| Formula | Space group | Theory | Remark | Effective mass of electrons [m0] |
|---|---|---|---|---|
| In₃GaAl₂As₆ | Pmm2 | DFT (PBEsol) | - | 0.03 |
| CaSnTi₂O₆ | Amm2 | DFT (PBEsol) | doubtful | 1.20 |
| BaSrZr2O6 | Imm2 | HLE16 | - | 0.79 |
| ZnHfO₃ | R3̄ | r2SCAN+D3(BJ) | - | 0.41 |
| Ba₂Sb₂Se₅ | P2₁/c | TASK | doubtful | 0.78 |
| K6B2AsP3 | P1 | DFT (PBEsol) | - | 0.67 |
| Sr₃Ta₂O₈ | R3̄m | DFT (LDA) | - | 0.42 |
| TiSiS₄ | I4₁/amd | DFT (r2SCAN) | doubtful | 1.58 |
| Ba₂HfPdO₆ | Fm3̄m | optB88-vdW | doubtful | 0.42 |
| Na₂MgSnSe₄ | I4̄ | DFT (r2SCAN) | - | 0.31 |
| RbAlSi | P6₃/mmc | DFT (PBEsol) | doubtful: the gap is so narrow that the bands may be inverted | 0.22 |
| Ca3SrO4 | Cmmm | DFT (r2SCAN) | doubtful | 0.56 |
| CrGaS3 | Cmc21 | r2SCAN+rVV10 | - | 1.01 |
| ordered Ga₀.₅Al₀.₅Se | P6̄m2 | vdW-DF2 | - | 0.12 |
| CsRbTe | P4/nmm | r2SCAN+D3(BJ) | - | 0.33 |
| RbKLaYO₄ | P2/m | TASK | doubtful | 0.73 |
| CsKH2S2 | Pm | DFT (r2SCAN) | - | 0.41 |
| B₂NP | Pmn2₁ | DFT (r2SCAN) | - | 0.61 |
| MgPb₄SSe₄ | R3m | r2SCAN+rVV10+SOC | - | 0.53 |
| ZnGaAlSeS₂Te | P1 | DFT (r2SCAN) | doubtful | 0.23 |
| GaAl2B2N5 | Cm | r2SCAN+D3(BJ)-ATM | doubtful | 0.43 |
| CsBiSeS | Cm | r2SCAN+D4 | - | 0.23 |
| CsLuS₂O₈ | P3̄m1 | r2SCAN+D3(BJ)-ATM | - | 0.70 |
| Be₂Ge₂PBi₂As | P1 | hybrid DFT (HSE06) | - | 0.27 |